Simulation summary

InBiO4 (Cmmm), (010) surface, 10.6 Å film
functional: r²SCAN+D3(BJ)-ATM
ionization energy: 7.67 eV

GaAl3P3As (P3m1), (11-20) surface, 9.7 Å film
functional: r2SCAN
ionization energy: 5.84 eV

ScOCl, Cl-site Te (Te_Cl) in a sheet, sublattice concentration 1/8
functional: rSCAN
remark: doubtful
ionization energy: 6.64 eV

WMoS2Te2 (P2/m), sheet, 3 layers
functional: HSE06+D3
remark: doubtful
ionization energy: 4.08 eV